With PBEsol, we obtain for neutral $\mathrm{W_{Li}}$ in WLi$_2$F$_6$ [P$\bar{3}$1m] (relative to the pure elements, supercell of 27 atoms) a formation energy of 9.19 eV.
With LDA, we obtain for neutral $\mathrm{Cl_{i}}$ in BiMgRbCl$_6$ [P312] (relative to the pure elements, supercell of 27 atoms) (remark: doubtful: it includes the strain energy of another functional's geometry) a formation energy of 0.72 eV.
With r2SCAN, we obtain for a neutral Si vacancy (site 3 of 5) in Sn3Si5CGe7 [Cm] (48-atom cell, from the pure elements) a formation energy of 2.92 eV.
Calculations on neutral $\mathrm{Ga_{Li}}$ (site 2 of 2) in Ga$_2$AlLi$_3$O$_6$ [C2/m] (relative to the pure elements, supercell of 36 atoms) with PBEsol yield a formation energy of 5.43 eV.
With TM, we obtain for neutral $\mathrm{V_{Si}}$ in Co$_2$CaSiP [I4mm] (relative to the pure elements, supercell of 25 atoms) (remark: doubtful: it includes the strain energy of another functional's geometry) a formation energy of 3.24 eV.
Calculations on neutral $\mathrm{V_{Tl}}$ in Tl$_2$SeI$_4$ [I4/mmm] (relative to the pure elements, supercell of 28 atoms) with HSE06 (remark: doubtful: it includes the strain energy of another functional's geometry) yield a formation energy of 2.04 eV.
Calculations on neutral $\mathrm{V_{Rh}}$ in InRhFeHf [F$\bar{4}$3m] (relative to the pure elements, supercell of 32 atoms) with r2SCAN (remark: doubtful: the run may have ended in a false, metastable or unconverged electronic or spin state) yield a formation energy of 1.97 eV.
Calculations on neutral $\mathrm{Te_{S}}$ in a sheet of GaInSTe (relative to the pure elements, supercell of 36 atoms) with r2SCAN+D4 (remark: doubtful: it includes the strain energy of another functional's geometry) yield a formation energy of 0.54 eV.
With PET-MAD-S 1.6 (machine-learned potential), we obtain for a neutral Se-on-Si antisite in ThSiSe [I4/mmm] (30-atom cell, from the pure elements) a formation energy of -1.83 eV.
With r2SCAN+SOC, we obtain for neutral $\mathrm{V_{Sc}}$ (next to 3 S and 2 Se) in Sc$_8$Se$_3$S$_4$ [C2/m] (relative to the pure elements, supercell of 30 atoms) (remark: doubtful: it includes the strain energy of another functional's geometry) a formation energy of 0.99 eV.
With r2SCAN+D3(BJ)-ATM, we obtain for neutral $\mathrm{Ti_{Mo}}$ (next to 8 Mo) in Mo$_5$VTi$_2$ [I4/mmm] (relative to the pure elements, supercell of 32 atoms) a formation energy of 0.35 eV.
With HSE06, we obtain for neutral $\mathrm{H_{i}}$ in Mg$_4$SrBa [F$\bar{4}$3m] (relative to the pure elements, supercell of 24 atoms) (remark: doubtful: it includes the strain energy of another functional's geometry) a formation energy of -0.37 eV.
Calculations on neutral $\mathrm{V_{Ge}}$ in Ir$_2$CaGe$_2$ [I4/mmm] (relative to the pure elements, supercell of 25 atoms) with rev-vdW-DF2 (remark: doubtful: it includes the strain energy of another functional's geometry) yield a formation energy of 2.84 eV.
Calculations on a neutral Ta-on-Pd antisite (site 4 of 4) in TaPd9Sb2 [P4/mmm] (24-atom cell, from the pure elements) with PET-OMAD-S (machine-learned potential) yield a formation energy of 0.98 eV.
Calculations on a neutral O interstitial in WOI3 [P42/mnm] (40-atom cell, from the pure elements) with r2SCAN (remark: doubtful: it includes the strain energy of another functional's geometry) yield a formation energy of -1.28 eV.
Calculations on neutral $\mathrm{Mo_{Nb}}$ (next to 4 Mo and 4 Nb) in MoVNb$_2$ [F$\bar{4}$3m] (relative to the pure elements, supercell of 32 atoms) with AM05 (remark: doubtful: it includes the strain energy of another functional's geometry) yield a formation energy of -0.20 eV.
With PBEsol, we obtain for neutral $\mathrm{As_{Al}}$ (next to 1 As and 3 P) in Al$_4$In$_4$P$_3$As$_5$ [Cm] (relative to the pure elements, supercell of 32 atoms) a formation energy of 2.28 eV.
With optB88-vdW, we obtain for neutral $\mathrm{V_{Ir}}$ (site 2 of 2) in RhIr$_6$Mo [P$\bar{6}$m2] (relative to the pure elements, supercell of 24 atoms) (remark: doubtful: it includes the strain energy of another functional's geometry) a formation energy of 1.65 eV.
Calculations on a neutral Si vacancy (site 4 of 5) in Sn7Si5 [Pm] (24-atom cell, Si-rich) with HSE06 (remark: doubtful: it includes the strain energy of another functional's geometry) yield a formation energy of 2.26 eV.
Calculations on a neutral Sc vacancy in YSc2Pt9 [P4/mmm] (24-atom cell, from the pure elements) with PBEsol yield a formation energy of 5.64 eV.
Calculations on neutral $\mathrm{V_{Se}}$ (3-fold site) in Cr$_4$GeSe$_8$ [F$\bar{4}$3m] (relative to the pure elements, supercell of 26 atoms) with PET-OMat-S (machine-learned potential) yield a formation energy of 1.93 eV.
With r2SCAN, we obtain for neutral $\mathrm{V_{In}}$ (site 3 of 4) in Al$_3$GaIn$_4$N$_8$ [Pm] (relative to the pure elements, supercell of 32 atoms) a formation energy of 6.04 eV.
Calculations on neutral $\mathrm{V_{Zr}}$ (7-fold site) in NiZr$_2$S$_4$ [Cm] (relative to the pure elements, supercell of 35 atoms) with r2SCAN yield a formation energy of 5.92 eV.
With r2SCAN, we obtain for a neutral Te vacancy (next to 4 Zn) in MgZn3S3Te [P3m1] (48-atom cell, from the pure elements) a formation energy of 2.31 eV.
With PET-OMAD-S (machine-learned potential), we obtain for a neutral Ta vacancy (14-fold site) in Ta3W4 [I4/mmm] (35-atom cell, Ta-rich) a formation energy of 3.94 eV.
Calculations on neutral $\mathrm{C_{i}}$ in AlB2-type UB$_2$ (U-rich limit, 36-atom supercell) with HSE06 (remark: doubtful: it includes the strain energy of another functional's geometry) yield a formation energy of 3.46 eV.
With LDA, we obtain for neutral $\mathrm{Cd_{Hg}}$ in HgCd$_2$SeTe$_2$ [Cm] (relative to the pure elements, supercell of 36 atoms) (remark: doubtful: it includes the strain energy of another functional's geometry) a formation energy of -0.49 eV.
Calculations on a neutral Ba vacancy in BaAuIn2Si [I4mm] (25-atom cell, from the pure elements) with HSE06 (remark: doubtful: it includes the strain energy of another functional's geometry) yield a formation energy of 3.44 eV.
Calculations on neutral $\mathrm{V_{Br}}$ in AcOBr [P4/nmm] (relative to the pure elements, supercell of 24 atoms) with HSE06 (remark: doubtful: it includes the strain energy of another functional's geometry) yield a formation energy of 4.04 eV.
With PET-OMat-S+D3(BJ) (machine-learned potential), we obtain for a neutral Ga vacancy (site 4 of 4) in In2Ga2Se3Te [Pm] (32-atom cell, from the pure elements) a formation energy of 1.55 eV.
Calculations on a neutral Co vacancy (next to 4 Al and 4 Ga) in Co4GaAl3 [Pmmm] (32-atom cell, from the pure elements) with PBEsol yield a formation energy of 0.74 eV.
With r2SCAN+D3(BJ), we obtain for a neutral S-on-W antisite (site 2 of 2) in Nb2W2S7Te [P3m1] (36-atom cell, from the pure elements) (remark: doubtful: the cells may differ in a second way, such as a distortion that only some of them made, so their differences needn't come from the stated change) a formation energy of 4.92 eV.